Simulation summary

| compound | space group | case | theory | remark | result |
|---|---|---|---|---|---|
| D022 TaPd3 | - | - | HSE12s | - | D(E) averaged from about 0.4 eV below to about 0.4 eV above EF 0.290 states/eV per atom |
| AgIn | P6/mmm | neutral point defect Ag(In) (site 1 of 2), 36-atom supercell | PBEsol | - | D(E) averaged from about 0.4 eV below to about 0.4 eV above EF 0.349 states/eV per atom |
| TiAuZn2 | Fm-3m | neutral point defect V(Zn), 32-atom supercell | v2-sregTM | - | D(E) averaged from about 0.4 eV below to about 0.4 eV above EF 0.725 states/eV per atom |
| K2NbSnO6 | Fm-3m | point defect Pb(Sn), on 1 of 4 sublattice sites | r²SCAN+SOC | - | D(E) averaged from about 0.4 eV below to about 0.4 eV above EF 0.518 states/eV per atom |
| Sr2In2Bi2As | C2/m | neutral point defect V(In), 28-atom supercell | SCAN+rVV10 | - | D(E) averaged from about 0.4 eV below to about 0.4 eV above EF 0.332 states/eV per atom |
| TiNiSi-type MnNiGe | - | neutral point defect V(Mn), 24-atom supercell | HSE12s | - | D(E) averaged from about 0.4 eV below to about 0.4 eV above EF 0.359 states/eV per atom; spin polarization ratio near the Fermi energy -13.62 %; cell spin magnetic moment 28.26 μ_B; highest spin moment of any atom 4.319 μ_B |
| SrCa8Mg4 | I4/mmm | point defect Ba(Ca) (12-fold site), Ba doping level: 6.25% | r2SCAN | - | D(E) averaged from about 0.4 eV below to about 0.4 eV above EF 0.947 states/eV per atom |
| Mg6GaO8 | Fm-3m | neutral Mg vacancy, 30-atom cell | r2SCAN | - | D(E) averaged from about 0.4 eV below to about 0.4 eV above EF 0.732 states/eV per atom |
| ThSi2-type YSi2 | I41/amd | point defect Bi(Si), on 1 of 20 sublattice sites | HSE06 | - | D(E) averaged from about 0.4 eV below to about 0.4 eV above EF 0.323 states/eV per atom |
| Y2HfP3 | P-3m1 | - | AM05 | - | D(E) averaged from about 0.4 eV below to about 0.4 eV above EF 0.262 states/eV per atom |
| TaSn2Pt2Se10 | P-3m1 | neutral point defect Sn(Pt), 45-atom supercell | r²SCAN+D3(BJ)-ATM | - | D(E) averaged from about 0.4 eV below to about 0.4 eV above EF 0.180 states/eV per atom |
| FePtNi2 | P4/mmm | Al substituting for Ni, 1 in 16 | PBEsol | - | D(E) averaged from about 0.4 eV below to about 0.4 eV above EF 0.945 states/eV per atom; spin polarization ratio near the Fermi energy -56.34 %; cell spin magnetic moment 36.64 μ_B; highest spin moment of any atom 3.033 μ_B |
| Mg5Ni | P-62m | - | LDA | - | D(E) averaged from about 0.4 eV below to about 0.4 eV above EF 0.433 states/eV per atom |
| CaY2Au3 | P4/mmm | Ni substituting for Au (14-fold site), 1 in 12 | r2SCAN | - | D(E) averaged from about 0.4 eV below to about 0.4 eV above EF 0.571 states/eV per atom |
| Ca2Ni4ZnP3 | C222 | point defect S(P) (5-fold site), on 1 of 9 sublattice sites | HSE06 | - | D(E) averaged from about 0.4 eV below to about 0.4 eV above EF 0.333 states/eV per atom |
| HfTiN | P3m1 | point defect C(N), on 1 of 9 sublattice sites | r²SCAN+D3(BJ)-ATM | - | D(E) averaged from about 0.4 eV below to about 0.4 eV above EF 0.697 states/eV per atom |
| MnCo2Sn | Fm-3m | point defect Ga(Co), Ga doping level: 6.25% | PBEsol | - | D(E) averaged from about 0.4 eV below to about 0.4 eV above EF 0.442 states/eV per atom; spin polarization ratio near the Fermi energy 35.00 %; cell spin magnetic moment 40.01 μ_B; highest spin moment of any atom 3.204 μ_B |
| PdSn6Bi2 | P31m | point defect Cd(Bi), on 1 of 6 sublattice sites | PBEsol | - | D(E) averaged from about 0.4 eV below to about 0.4 eV above EF 0.439 states/eV per atom |
| Mg2YIn3 | C2/m | - | HSE06 | - | D(E) averaged from about 0.4 eV below to about 0.4 eV above EF 0.342 states/eV per atom |
| SrPd4Si2 | P42/mnm | - | HSE12s | - | D(E) averaged from about 0.4 eV below to about 0.4 eV above EF 0.389 states/eV per atom |
| MgYCu4 | F-43m | neutral Y-on-Mg antisite, 24-atom cell | r2SCAN | - | D(E) averaged from about 0.4 eV below to about 0.4 eV above EF 0.508 states/eV per atom |
| Sc2Mn2CSi2 | I4/mmm | - | SOGGA11 | - | D(E) averaged from about 0.4 eV below to about 0.4 eV above EF 0.884 states/eV per atom; spin polarization ratio near the Fermi energy -1.70 %; highest spin moment of any atom 0.528 μ_B |
| fluorite UO2 | - | point defect N(O), on 1 of 16 sublattice sites | PBEsol | doubtful | D(E) averaged from about 0.4 eV below to about 0.4 eV above EF 1.456 states/eV per atom; spin polarization ratio near the Fermi energy 85.25 % |
| ZrNiCuAl | P-3m1 | neutral point defect V(Ni), 32-atom supercell | PBEsol | - | D(E) averaged from about 0.4 eV below to about 0.4 eV above EF 0.577 states/eV per atom |